In2Al2NSb3 (space group P3m1) by r²SCAN => density of states within about 0.2 eV of the Fermi energy 0.137 states/eV per atom
Ti3Te (space group Pm-3n) by SCAN => density of states within about 0.2 eV of the Fermi energy 1.440 states/eV per atom